First-principles data

Formula & Symmetry & System & measured & Method & Remark & Result \\
\hline
(001) Ag3Au4La2 surface & Fmmm & 7.2 Å thick film & - & HSE06 & - & calculated energy band gap 0.00 eV \\
(110) Ta2W surface & Cmcm & 9.4 Å thick film & - & PBEsol & - & electron work function 3.91 eV \\
La2Rh4Sb3Zr & P-4m2 & neutral missing Sb atom (V_Sb) (4-fold site), supercell size: 30 atoms, reference: pure elements & - & WC & doubtful: it includes the strain energy of another functional's geometry & E_form 4.01 eV \\
(010) Mg2SSe4Zn3 surface & Cm & 8.1 Å thick film & - & LDA & - & EA 4.00 eV \\
MoPd12 & Im-3 & neutral Mo self-interstitial (Mo_i), supercell size: 26 atoms & - & LDA & - & density of states N(E) averaged over approximately E_F ± 0.4 eV 1.028 states/eV per atom \\
(110) FeTi2 surface & I4/mmm & 10.4 Å thick film & - & r2SCAN & - & electron work function 4.18 eV \\
rocksalt magnesium selenide & - & - & refractive index = 2.48 (halite type, at 589 nm) & r2SCAN & - & lowest photon energy hν with α ≥ 10 μm⁻¹ 4.283 eV; reflectance R at λ = 589 nm 19.29 %; index of refraction n for 589 nm light 2.567; extinction coefficient at 589 nm 0.000; index of refraction n for 193 nm light 2.135; extinction coefficient at 193 nm 2.335 \\
(110) NiPtSb4 surface & P2/m & 9.5 Å thick film & - & MACE-MPA-0 (machine-learned potential) & - & E_surf 0.60 J m-2 \\
C8CoRu3Sc4 & I-42m & - & - & r2SCAN+rVV10 & - & E_form -0.25 eV/atom \\
HfNi4Pt & F-43m & neutral missing Ni atom (V_Ni), supercell size: 24 atoms, reference: pure elements & - & HSE06 & doubtful: it includes the strain energy of another functional's geometry & E_form 1.34 eV \\
MnIrCoAl & F-43m & - & - & SevenNet-0 (machine-learned potential) & - & E_form -0.52 eV/atom \\
Hf2NbVN4 & P3m1 & O substituting for N (next to 3 Nb and 3 V), 1 in 16 & - & r2SCAN & - & cell parameter a 3.016 Å; c lattice constant 10.80 Å; average distance from the impurity site to the 6 nearest atoms 2.237 Å; per-atom volume change ΔV/V_0 0.323 % \\